First-principles data

* ThK2I6 (P-31m, trigonal): r²SCAN+rVV10 enthalpy of formation -1.52 eV atom⁻¹
* SrNi2FeP3O12 (Imma, orthorhombic): r²SCAN+U occupation n_2p per O atom 5.1, oxygen 2p band centre (filled states only, valence band top at zero) -3.29 eV
* BaAu2Ga6 (P4/mmm): r²SCAN hyperbolic spectral bandwidth Δ(ħω) 0.31 eV, mean imaginary dielectric constant ε₂ due to interband transitions at wavelengths of 800 to 2500 nm 62
* Ga3Rh4Ca2Ge (P-4m2, tetragonal): r²SCAN mean atomic volume 18.1 Å^3/atom
* FeTi2O2(PO4)2 (P21/c): r²SCAN+U effective mass of electrons 7.20 m_0
* Zn2Ba3P4 (C2/m, monoclinic): r²SCAN+rVV10 bulk modulus B_0 52 GPa
* Ga3W2Sc4C3 (C2/c, monoclinic): r²SCAN nearest-neighbour W–C distance 2.07 angstrom, nearest-neighbour Sc–C distance 2.27 angstrom, Ga–Ga nearest-neighbor distance 2.63 angstrom
* Pd9TiSb2 (P4/mmm, tetragonal): r²SCAN occupation n_5p per Sb atom 3.1, DOS-weighted average of E − E_F over occupied Sb 5p states -4.91 eV
* InSbTe3 (R3m), 121Sb Mössbauer spectrum: r²SCAN+rVV10 Sb isomer shift δ (vs. InSb) -5.91 mm/s, signed quadrupole coupling constant (QCC) of Sb -0.16 mm/s, EFG V_zz (Sb) 0.37 ×10²¹ V/m², EFG asymmetry (Sb) 0.00
* RuCr4 (I4/m, tetragonal): r²SCAN bare plasma frequency ω_pl 2.35 eV, √⟨v_F²⟩ 2.24 ×10⁵ m/s, ρ·λ 23.4 ×10⁻¹⁶ Ω m², minimum plasma frequency 1.68 eV, maximum plasma frequency 3.31 eV, figure of merit ρλ along the optimal transport axis 11.8 ×10⁻¹⁶ Ω m²
* Sn3Y2Sb (I41/amd, tetragonal): r²SCAN Y-4d N(E_F) per eV per Y atom 0.40, Sn-5s N(E_F) per eV per Sn atom 0.037, Sn-5p N(E_F) per eV per Sn atom 0.26, Sb-5s N(E_F) per eV per Sb atom 0.027, Sb-5p N(E_F) per eV per Sb atom 0.29
* Ni2CaSb2 (P4/nmm, tetragonal), 121Sb Mössbauer spectroscopy: r²SCAN mean isomer shift δ with respect to InSb 1.08 mm/s
* AlPtCa2O6 (P21/c, monoclinic): r²SCAN bare plasma frequency ω_pl 1.80 eV, √⟨v_F²⟩ 1.85 ×10⁵ m/s, ρ·λ 30.5 ×10⁻¹⁶ Ω m², minimum plasma frequency 1.77 eV, maximum plasma frequency 1.84 eV, figure of merit ρλ along the optimal transport axis 29.1 ×10⁻¹⁶ Ω m²
* Al4Au3La2Si (P-4m2, tetragonal): r²SCAN mean atoms-in-molecules (AIM) charge on La 1.55 e, mean atoms-in-molecules (AIM) charge on Au -2.68 e, mean atoms-in-molecules (AIM) charge on Al 1.60 e, mean atoms-in-molecules (AIM) charge on Si -1.45 e
* MnTa5 (C2/m, monoclinic): r²SCAN Ta-5d N(E_F) per eV per Ta atom 0.80, Mn-3d N(E_F) per eV per Mn atom 0.66
* InCuPtPd (F-43m, cubic): r²SCAN imaginary part of the interband dielectric function at 3 eV 7.8, imaginary part of the interband dielectric function at 5 eV 6.4